SnMg3Si2O8 (C2/m) was studied in HSE06, where its minimum distance from O to its nearest neighbors equals 1.624 angstrom and its largest O–ligand distance in the first coordination shell equals 1.661 angstrom.

Within rVV10, α-oxygen (O) is found to have a minimum distance from O to its nearest neighbors of 1.228 angstrom and a largest O–ligand distance in the first coordination shell of 1.228 angstrom.

Within r²SCAN+D3(BJ), SnCuO2 (C2/m) is found to have a minimum distance from O to its nearest neighbors of 1.934 angstrom and a largest O–ligand distance in the first coordination shell of 1.934 angstrom.

Within r2SCAN, titanite-type CaGe2O5 (C2/c) is found to have a minimum distance from O to its nearest neighbors of 1.755 angstrom and a largest O–ligand distance in the first coordination shell of 1.946 angstrom.

Within r²SCAN+D3(BJ), C14H14N4O4 (P-1) (1 GPa) (remark: doubtful: two programs disagree under rVV10) is found to have a minimum distance from O to its nearest neighbors of 1.045 angstrom and a ΔV/V0 of -5.891 %.

C5H9NO3S (P1) (1.5 GPa) was studied in r²SCAN+D3(BJ) (remark: doubtful: two programs disagree under rVV10), where its minimum distance from O to its nearest neighbors equals 1.051 angstrom.

Within HSE06+D3, C32H22O2 (P21/c) is found to have a minimum distance from O to its nearest neighbors of 1.360 angstrom and a largest O–ligand distance in the first coordination shell of 1.366 angstrom.

Within r2SCAN, PbTiGeO5 (C2/c) (at 16 GPa) (remark: doubtful: two programs disagree under PBEsol) is found to have a minimum distance from O to its nearest neighbors of 1.737 angstrom.

RuO4 (ruthenium tetroxide) (C2/c) was studied in HSE06+D3, where its minimum distance from O to its nearest neighbors equals 1.670 angstrom and its largest O–ligand distance in the first coordination shell equals 1.670 angstrom.

CuNCO (Cm) was studied in r2SCAN, where its minimum distance from O to its nearest neighbors equals 1.177 angstrom and its largest O–ligand distance in the first coordination shell equals 1.196 angstrom.

Within HSE06+D3, C18H15NO2 (P21) is found to have a minimum distance from O to its nearest neighbors of 1.225 angstrom and a largest O–ligand distance in the first coordination shell of 1.484 angstrom.